First-principles data

Crystal & System & Functional & Remark & Result \\
\hline
BF$_3$ adsorbed on H-terminated Si(100)-(2×1) with one H per dimer atom & molecular adsorption, coverage 0.85 nm⁻² & RPBE-D3//r2SCAN+rVV10 & not checked against measurements & E$_{ads}$ (negative for stable adsorption) -0.13 eV \\
H$_2$O on amorphous SiO$_2$ bearing 2.1 nm⁻² –OSi(CH3)3 and 2.1 nm⁻² OH & molecular adsorption, coverage 0.69 nm⁻² & HSE06-D3//r2SCAN+rVV10 & not checked against measurements; distant slab atoms move, so it may depend on the cell's size; one small patch, and a learned potential made the glass; the surface is metastable, as it has a lower form & E$_{ads}$ (negative for stable adsorption) -0.57 eV \\
CF$_3$ on unpassivated, bare Mo(110) & molecular adsorption, coverage 0.89 nm⁻² & r2SCAN+rVV10 & this method missed its lab check & E$_{ads}$ (negative for stable adsorption) -2.62 eV \\
AlH2(N(CH3)2) adsorbed on Al-terminated γ-TiAl(110) & - & RPBE//rev-vdW-DF2 & the same calculation in rev-vdW-DF2 missed its lab check & adsorption energy (negative values indicate binding) -1.49 eV; energy of formation from Al(s), CH$_4$(g), NH$_3$(g) and H$_2$(g) 1.28 eV \\
B$_2$H$_6$ on unpassivated, bare Cu(111) & molecular adsorption, coverage 1.14 nm⁻² & vdW-DF2 & the same calculation in r2SCAN+rVV10 missed its lab check & E$_{ads}$ (negative for stable adsorption) -0.20 eV \\
CH$_2$NH on Si-terminated NbSi$_2$(10-12) & - & RPBE//rev-vdW-DF2 & the same calculation in rev-vdW-DF2 missed its lab check & adsorption energy (negative values indicate binding) -1.13 eV; formation energy relative to CH$_4$(g), NH$_3$(g) and H$_2$(g) 1.33 eV \\
adsorbed PH$_3$ on clean Cu$_2$O(111) & molecular adsorption, coverage 0.81 nm⁻² & RPBE-D3//r2SCAN+rVV10 & not checked against measurements; distant slab atoms move, so it may depend on the cell's size; the surface is metastable, as it has a lower form & E$_{ads}$ (negative for stable adsorption) -1.58 eV \\
Si(OEt)4 adsorbed on amorphous Al2O3 with 7.2 OH per nm² & molecular adsorption, coverage 0.45 nm⁻² & ωB97M-V//r2SCAN+rVV10 & not checked against measurements; one small patch, and a learned potential made the glass; the surface is metastable, as it has a lower form & E$_{ads}$ (negative for stable adsorption) -1.71 eV \\
HfCp(NMe2)3 adsorbed on fluorinated monoclinic HfO2(001), with 7.6 bridging F per nm² & coverage 0.95 per nm², intact & rev-vdW-DF2//r2SCAN+rVV10 & not checked against measurements; one of several forms of this termination; the surface is metastable, as it has a lower form & E$_{ads}$ (negative for stable adsorption) -1.64 eV \\
SiBr4 adsorbed on Si0.5Ge0.5(100)-(2×1), with one H on each dimer atom & coverage 0.82 per nm², intact & RPBE-D3//r2SCAN+rVV10 & not checked against measurements; one random arrangement of the alloy & E$_{ads}$ (negative for stable adsorption) -0.41 eV \\
CH$_3$NCH$_2$ on Si-terminated CoSi$_2$(111) & - & r2SCAN+rVV10//rev-vdW-DF2 & the same calculation in rev-vdW-DF2 missed its lab check & adsorption energy (negative values indicate binding) -1.77 eV; formation energy relative to CH$_4$(g), NH$_3$(g) and H$_2$(g) 1.72 eV \\
SF$_6$ on chlorinated r-TiO$_2$(110) with terminal and bridging Cl densities of 2.6 and 2.6 nm⁻² & molecular adsorption, coverage 0.87 nm⁻² & r2SCAN+rVV10 & not checked against measurements; depends on the slab's thickness & E$_{ads}$ (negative for stable adsorption) -0.50 eV \\
CpH adsorbed on Si-terminated MnP-type RhSi(011) (axes b < a < c) & - & RPBE//rev-vdW-DF2 & the same calculation in rev-vdW-DF2 missed its lab check & adsorption energy (negative values indicate binding) -0.64 eV; formation energy relative to CH$_4$(g) and H$_2$(g) 5.86 eV \\
AlMe2Cl adsorbed on β-Si3N4(0001) with 6.0 Cl and 6.0 NH per nm² & molecular adsorption, coverage 0.67 nm⁻² & RPA@PBEsol//r2SCAN+rVV10 & not checked against measurements; counts from the monomer, though the vapour can be largely dimers; at best metastable, as a reacted form is lower in r2SCAN+rVV10 & E$_{ads}$ (negative for stable adsorption) -0.32 eV \\
thiophene adsorbed on Ru(0001), with a quarter layer of O in hcp hollows (2×2) & molecular adsorption, coverage 0.99 nm⁻² & rev-vdW-DF2 & not checked against measurements; partly dissociated, with a bond stretched by over 18%; a bond of the surface opens & E$_{ads}$ (negative for stable adsorption) -1.60 eV \\
RhCp(CO)2 adsorbed on Rh(111) precovered with 5.7 NH per nm² & A = 1.57 nm² & rev-vdW-DF2 & this method missed its lab check on clean surfaces & adsorption energy (negative values indicate binding) -2.45 eV \\